When rhombohedral Pt₆Sr₂SiP (space group #166) is calculated with r2SCAN, the intraband plasma frequency is 3.68 eV, the RMS Fermi velocity is 5.47 ×10⁵ m/s, the product of electrical resistivity ρ and carrier mean free path λ is 21.6 ×10⁻¹⁶ Ω m², the lowest Drude plasma frequency is 2.40 eV, the maximum plasma frequency is 4.17 eV and the ρλ product along the best axis is 17.0 ×10⁻¹⁶ Ω m². When Mg5Ag6Zn (space group Immm) is calculated with r2SCAN, the intraband plasma frequency is 7.47 eV, the RMS Fermi velocity is 12.0 ×10⁵ m/s, the product of electrical resistivity ρ and carrier mean free path λ is 10.9 ×10⁻¹⁶ Ω m², the lowest Drude plasma frequency is 7.02 eV, the maximum plasma frequency is 7.74 eV and the ρλ product along the best axis is 10.2 ×10⁻¹⁶ Ω m². We ran r2SCAN on monoclinic GaAuBa₄ (space group #15) and found that its intraband plasma frequency is 1.39 eV, its RMS Fermi velocity is 2.01 ×10⁵ m/s, its product of electrical resistivity ρ and carrier mean free path λ is 56.6 ×10⁻¹⁶ Ω m², its lowest Drude plasma frequency is 1.22 eV, its maximum plasma frequency is 1.61 eV and its ρλ product along the best axis is 46.1 ×10⁻¹⁶ Ω m². We ran r2SCAN on tetragonal In₅AgY (space group #123) and found that its intraband plasma frequency is 5.82 eV, its RMS Fermi velocity is 9.04 ×10⁵ m/s, its product of electrical resistivity ρ and carrier mean free path λ is 14.1 ×10⁻¹⁶ Ω m², its lowest Drude plasma frequency is 4.87 eV, its maximum plasma frequency is 6.23 eV and its ρλ product along the best axis is 12.6 ×10⁻¹⁶ Ω m². When Sr2Ag4Zn3 (space group Fmmm) is calculated with r2SCAN, the intraband plasma frequency is 4.75 eV, the RMS Fermi velocity is 6.29 ×10⁵ m/s, the product of electrical resistivity ρ and carrier mean free path λ is 15.3 ×10⁻¹⁶ Ω m², the lowest Drude plasma frequency is 4.52 eV, the maximum plasma frequency is 5.14 eV and the ρλ product along the best axis is 13.8 ×10⁻¹⁶ Ω m². When tetragonal AlZn₇Y₂ (space group #115) is calculated with r2SCAN, the intraband plasma frequency is 5.76 eV, the RMS Fermi velocity is 7.27 ×10⁵ m/s, the product of electrical resistivity ρ and carrier mean free path λ is 11.4 ×10⁻¹⁶ Ω m², the lowest Drude plasma frequency is 5.15 eV, the maximum plasma frequency is 6.04 eV and the ρλ product along the best axis is 10.3 ×10⁻¹⁶ Ω m². When tetragonal ZnAuAg₂ (space group #139) is calculated with r2SCAN, the intraband plasma frequency is 8.21 eV, the RMS Fermi velocity is 12.8 ×10⁵ m/s, the product of electrical resistivity ρ and carrier mean free path λ is 9.64 ×10⁻¹⁶ Ω m², the lowest Drude plasma frequency is 7.70 eV, the maximum plasma frequency is 8.45 eV and the ρλ product along the best axis is 9.02 ×10⁻¹⁶ Ω m². When cubic AlZnPdSc (space group #216) is calculated with r2SCAN, the intraband plasma frequency is 4.87 eV, the RMS Fermi velocity is 6.16 ×10⁵ m/s and the product of electrical resistivity ρ and carrier mean free path λ is 13.3 ×10⁻¹⁶ Ω m². When tetragonal SnCu₅P (space group #123) is calculated with r2SCAN, the intraband plasma frequency is 5.61 eV, the RMS Fermi velocity is 8.19 ×10⁵ m/s, the product of electrical resistivity ρ and carrier mean free path λ is 13.5 ×10⁻¹⁶ Ω m², the lowest Drude plasma frequency is 5.10 eV, the maximum plasma frequency is 5.85 eV and the ρλ product along the best axis is 12.9 ×10⁻¹⁶ Ω m². When rhombohedral In₂AgBa (space group #166) is calculated with r2SCAN, the intraband plasma frequency is 4.11 eV, the RMS Fermi velocity is 5.63 ×10⁵ m/s, the product of electrical resistivity ρ and carrier mean free path λ is 19.7 ×10⁻¹⁶ Ω m², the lowest Drude plasma frequency is 2.28 eV, the maximum plasma frequency is 4.77 eV and the ρλ product along the best axis is 15.4 ×10⁻¹⁶ Ω m². We ran r2SCAN on monoclinic V₂CrTe₄ (space group #12) and found that its intraband plasma frequency is 1.61 eV, its RMS Fermi velocity is 2.58 ×10⁵ m/s, its product of electrical resistivity ρ and carrier mean free path λ is 52.1 ×10⁻¹⁶ Ω m², its lowest Drude plasma frequency is 1.33 eV, its maximum plasma frequency is 1.84 eV and its ρλ product along the best axis is 43.9 ×10⁻¹⁶ Ω m². We ran r2SCAN on tetragonal Sn₂La₄O (space group #139) and found that its intraband plasma frequency is 2.14 eV, its RMS Fermi velocity is 3.49 ×10⁵ m/s, its product of electrical resistivity ρ and carrier mean free path λ is 39.3 ×10⁻¹⁶ Ω m², its lowest Drude plasma frequency is 1.95 eV, its maximum plasma frequency is 2.23 eV and its ρλ product along the best axis is 38.0 ×10⁻¹⁶ Ω m². When Y2Cu3Ga4Al (space group P-4m2) is calculated with r2SCAN, the intraband plasma frequency is 5.29 eV, the RMS Fermi velocity is 7.40 ×10⁵ m/s, the product of electrical resistivity ρ and carrier mean free path λ is 13.8 ×10⁻¹⁶ Ω m², the lowest Drude plasma frequency is 4.49 eV, the maximum plasma frequency is 5.65 eV and the ρλ product along the best axis is 12.3 ×10⁻¹⁶ Ω m². When tetragonal SnPd₂CaSb (space group #129) is calculated with r2SCAN, the intraband plasma frequency is 5.09 eV, the RMS Fermi velocity is 6.83 ×10⁵ m/s, the product of electrical resistivity ρ and carrier mean free path λ is 13.6 ×10⁻¹⁶ Ω m², the lowest Drude plasma frequency is 4.80 eV, the maximum plasma frequency is 5.22 eV and the ρλ product along the best axis is 12.5 ×10⁻¹⁶ Ω m². When rhombohedral manganese(III) sulfide (Mn₂S₃) (space group #148) is calculated with r2SCAN, the intraband plasma frequency is 1.33 eV, the RMS Fermi velocity is 2.08 ×10⁵ m/s, the product of electrical resistivity ρ and carrier mean free path λ is 62.8 ×10⁻¹⁶ Ω m², the lowest Drude plasma frequency is 1.17 eV, the maximum plasma frequency is 1.41 eV and the ρλ product along the best axis is 56.8 ×10⁻¹⁶ Ω m². When cubic SnRhMg (space group #216) is calculated with r2SCAN, the intraband plasma frequency is 6.93 eV, the RMS Fermi velocity is 8.24 ×10⁵ m/s and the product of electrical resistivity ρ and carrier mean free path λ is 8.96 ×10⁻¹⁶ Ω m².